Computed values

With HISS, we obtain for the (110) face of ordered PdIn$_{0.5}$Al$_{0.5}$ (No. 123) (4.3 Å thick layer) (remark: doubtful) a DOS within ~0.2 eV of E$_{F}$ of 0.434 states/eV per atom. Calculations on V$_\text{Ir}^{0}$ (next to 2 In and 10 Ir) in Ir$_{7}$In (No. 225) (32 atoms per supercell) with vdW-DF-cx yield a DOS within ~0.4 eV of E$_{F}$ of 0.845 states/eV per atom. With rVV10, we obtain for the (100) face of ordered Mg$_{0.4}$Zn$_{0.6}$S (No. 119) (7.7 Å thick layer) an ionization energy of 6.32 eV. With r²SCAN+D3(BJ)-ATM, we obtain for C$_\text{N}$ in AcZn$_{2}$PN$_{4}$ (No. 121) (1 in every 16 substituted) an energy of substitution of 3.06 eV. With r2SCAN meta-GGA, we obtain for Sr substituting for Ca (4-fold site) in Ca5Ga3 (Fmmm) (1 in 20) a DOS within ~0.4 eV of E$_{F}$ of 0.726 states/eV per atom. Calculations on the (010) face of CaTa$_{2}$O$_{6}$ (No. 12) (5.7 Å thick layer) with r2SCAN meta-GGA yield a conduction band minimum below the vacuum level of 2.35 eV. With HSE06 hybrid DFT, we obtain for Cd$_{5}$HgS$_{3}$Se$_{3}$ (No. 156) an a-axis length of 4.262 Å and a unit-cell edge length c of 20.82 Å. Calculations on V$_\text{Rh}^{0}$ (next to 2 Pd, 8 Rh and 2 Ru) in RuRh$_{6}$Pd (No. 123) (32 atoms per supercell) with DFT-LDA yield a DOS within ~0.4 eV of E$_{F}$ of 1.290 states/eV per atom. With DFT (PBEsol), we obtain for Pt$_\text{Pd}$ in Sr$_{2}$PdNiAs$_{4}$ (No. 6) (1 in every 4 substituted) an energy of substitution of -0.06 eV. With r2SCAN meta-GGA, we obtain for V$_\text{Zr}^{0}$ (site 2 of 2) in Zr$_{6}$C$_{3}$O$_{2}$ (No. 12) (33 atoms per supercell) an average outward displacement of the defect's nearest neighbors of 0.101 Å and a maximum displacement of a host atom from its unrelaxed position of 0.141 Å. With r2SCAN meta-GGA, we obtain for YLu$_{3}$Cu$_{4}$C$_{4}$ (No. 121) a density of 8.437 g cm⁻³, a mean NN distance of 2.059 Å, an a-axis length of 5.253 Å, a unit-cell edge length c of 13.07 Å, an avg. distance from Y to its 4 NNs of 2.511 Å and an avg. distance from Lu to its 4 NNs of 2.461 Å. Calculations on the (100) face of SrIn$_{5}$ (No. 65) (9.4 Å thick layer) with HSE06 hybrid DFT yield a WF of 3.68 eV. With DFT (PBEsol), we obtain for Ra$_\text{Fr}$ in FrScSe$_{2}$ (No. 194) (1 in every 8 substituted) (remark: doubtful) an energy of substitution of -0.42 eV. Calculations on Ni$_\text{Ag}$ (site 3 of 5) in Ag$_{5}$In$_{3}$ (No. 156) (1 in every 20 substituted) with HSE06 hybrid DFT yield a DOS within ~0.4 eV of E$_{F}$ of 0.312 states/eV per atom. Calculations on the (110) face of Sr$_{2}$Zn$_{3}$ (No. 64) (5.0 Å thick layer) with HSE06 hybrid DFT yield a DOS within ~0.2 eV of E$_{F}$ of 0.500 states/eV per atom. Calculations on Ag substituting for Cu in UCu2As2 (P-3m1) (1 in 12) with DFT (PBEsol) yield an energy of substitution of 0.40 eV.